## bare Ru(0001), tetrakis(ethylmethylamido)hafnium adsorbed on a full inhibitor layer of bis(dimethylamino)dimethylsilane (bound by SiMe2(NMe2)2 → SiC6H17N2* + ½ H2; 1.9 per nm²), less one molecule per cell,, 1.57 nm² cell
r2SCAN+rVV10 results
closest H···Ru contact, H of the molecule to Ru of the surface: 2.53 Å
precursor Hf height above the top non-hydrogen atom of the undisturbed layer: 1.0 Å
sum of the Bader net atomic charges over the adsorbed molecule: -0.07 e

## amorphous HfO2 with 6.7 OH per nm², carrying the product of O-H* + RuCp2 → O-Ru(C5H5)* + CpH, H2 adsorbed, 1.19 nm² supercell
r2SCAN+rVV10 results
remark: one patch of a glass that a learned potential made; the reference surface relaxed to a lower form
closest H···Ru contact, H of the molecule to Ru of the surface: 1.73 Å
maximum H-H bond elongation in the molecule upon adsorption: 17 %
sum of the Bader net atomic charges over the adsorbed molecule: -0.04 e